With r2SCAN+rVV10 on rescaled PBEsol geometries, we obtain for the step along [1-10] on the (110) surface of MoSi2 (C11b structure, unreconstructed, one layer high) (remark: not checked against measurements; not converged with the slab's thickness or the k-mesh; fitted to a few narrow terraces) a step-step repulsion coefficient A (in an energy per length of A/w² for terraces of width w) of -847 meV Å.
Calculations on the [$\bar{1}$2$\bar{1}$0]-oriented step edge on the (10$\bar{1}$0) face of cobalt metal (No. 194) (single-layer height, without reconstruction) with PBEsol (remark: not checked against measurements; not resolved from the numerical error) yield a step-step repulsion coefficient A (in an energy per length of A/w² for terraces of width w) of 38 meV Å.
With LDA on rescaled PBEsol geometries, we obtain for the step along [01-1] (that of faces tilted towards (111)) on the (211) surface of W (Im-3m) (unreconstructed, one layer high) (remark: not checked against measurements; not converged with the slab's thickness or the k-mesh; not resolved from the numerical error) a step-step repulsion coefficient A (in an energy per length of A/w² for terraces of width w) of -458 meV Å.
With LDA on rescaled PBEsol geometries, we obtain for the step along [-111] on the (211) surface of Mo (Im-3m) (unreconstructed, one layer high) (remark: not checked against measurements; not resolved from the numerical error) a step-step repulsion coefficient A (in an energy per length of A/w² for terraces of width w) of -295 meV Å.